Computed values

rhombohedral ordered Ga0.625Al0.375As (R3m), R3m chemical order, 12% hetero-pairs
functional: SevenNet-l3i5 (machine-learned potential)
relative energy vs. the R3m ordering with 38% heteroatomic pairs: 0.475 meV per atom